With DFT (PBE), we obtain for Sc2S3 in C2/m (-1% uniaxial strain along [010]) a strain energy per atom of 0.752 meV/atom and a σ_uniaxial (tensile > 0) of -1.035 GPa. Calculations on a 2D sheet of Se1 Sn1 (+1.5% in-plane biaxial strain) with DFT (PBEsol) yield a strain energy per atom of 3.667 meV/atom and an avg. in-plane σ2D (tension > 0) of 0.936 N/m.